First-principles data

Calculations on the Cl_i defect in IrAl (#221) with r2SCAN + defect scattering theory (remark: not checked against measurements; may not be converged with the cell's size; spin-orbit coupling would change it) yield a residual resistivity in the dilute limit of 31.4 μΩ cm per at.%. Calculations on the Mg_Al defect in Al3Ti (#139) (the 4d Al site, D022 structure) with LAK + defect scattering theory (remark: not checked against measurements) yield a residual resistivity in the dilute limit (averaged over directions) of 2.92 μΩ cm per at.%.